Calculated properties

Q: What does MACE-MPA-0 (machine-learned potential) give for Sn₃As₅ (space group R3m) (at a pressure of 1 GPa)?
A: The volume is 23.7 Å³/atom.